Calculated properties

Formula, Space group, Theory, Density of states within about 0.2 eV of the Fermi energy [states/eV per atom]
MgIr4Zn2Ga, P4/mmm, HSE06, 0.251